At the GGA-PBEsol level, a sheet of GeSb2SeTe3 (+2.4% biaxial strain in its plane) (remark: doubtful) shows a vacuum work function of 5.18 eV.